formula, symmetry, system, theory, remark, result
InGaZnO4 in a low-density amorphous state at 5.24 g/cm³, -, "O atom (bonded to 3 Ga; 3.65 Å from the defect) at interstitial H (charge +1; as a hydroxyl; nearest metals Zn at 2.4 Å, In at 2.6 Å, In at 2.9 Å, In at 3.1 Å and Ga at 3.2 Å)", r²SCAN, such values missed their lab check; a learned potential made the glass, C_Q (e²qQ/h) of ¹⁷O 6.37 MHz; EFG asymmetry parameter η 0.17
α-cristobalite SiO2(101) surface with 4.9 single silanol groups per nm², -, "O atom (in CHCl2HfO2; bonded to C and Hf; one of 2 alike) of the adsorbed product of the step O-HfCl3* + HCOOH → O-HfCl2(O2CH)* + HCl (earlier: HfCl4 binds at O-H and loses Cl as HCl), coverage 0.61 × 10¹⁴ cm⁻²", HSE06 ΔSCF on r²SCAN+rVV10 geometries, not checked against measurements; the product may have lower forms, O 1s core-level shift (CLS) from the line of O bound to C in gas-phase HCOOH -0.33 eV
splitting of SiHOC(CH3)(CHC(CH3)(O))* on Ru(0001) into co-product adsorbates acetylacetonate (acac*) and SiH*, -, acac: acetylacetonate, rev-vdW-DF2, this method missed its lab check, activation energy (Ea) relative to the adsorbed reactant state 0.42 eV
monoclinic HfO2, P21/c, "interstitial C, net spin 1 μB at charge +3 and 0 μB at charge +2, in a metastable form at charge +3", DD-r²SCAN + one-dimensional multiphonon theory with HSE06 coupling, "one charge is never the lowest (negative U); the host also self-traps holes; the repulsion is overstated; such values missed their lab check badly, and real capture can be far faster", "direct multiphonon hole capture cross-section at 300 K, charge state +2 1.1e-19 cm²"
the gas-phase ion-pair formation e⁻ + MoBr(CO)4 → MoBr(CO)3⁻ + CO⁺ + e⁻, -, -, PBE0-D3(BJ)//ωB97X-D3(BJ), not checked against measurements, thermochemical threshold at 0 K 11.68 eV
reaction SiI* → I* + Si* on Mo/Si-terminated tetragonal MoSi2(110), -, -, harmonic transition-state theory on optB88-vdW//rev-vdW-DF2, "the same calculation in rev-vdW-DF2 missed its lab check on barriers; no saddle, as the path falls straight to the products", log10 of the rate constant of the forward reaction in s⁻¹ at 200 °C 11.8; log10 of the rate constant of the forward reaction in s⁻¹ at 300 °C 11.9; log10 of the rate constant of the forward reaction in s⁻¹ at 400 °C 11.9; base-10 logarithm of the per-site reverse rate constant in s⁻¹ at 300 °C and unit coverages 8.4